Computed values

compound  space group  case  functional  result
LiCuAl2Te4  I-4  -  phonons at Γ and the response to a field (r2SCAN+rVV10)  εs (AMSET input) 8.8; effective polar-optical-phonon (POP) energy 37 meV
monoclinic SrPrCuGaO₅  Cc  -  DFT-r2SCAN  modulus of elasticity in shear 57 GPa; Young's modulus E 147 GPa
Zn2GeSiN4  P21  -  DFT-r2SCAN  ε_elec from r2SCAN 5.11
CuAu-ordered InAlAs2  P-4m2  (112) surface  DFT-r2SCAN  E_surf 0.7 J/m^2